Simulation summary

compound	symmetry	case	theory	remark	strain-induced change in formation energy of the defect in charge state -2 with the Fermi level at the valence band maximum, most favourable orientation, (001) biaxial strain of +2% [meV]
diamond-cubic germanium	Fd3̄m, cubic	In_Ge-Fᵢ complex, charge-state-specific ground-state geometry	DFT-HSE06	the pair may not be bound; a charge isn't stable at this strain	-583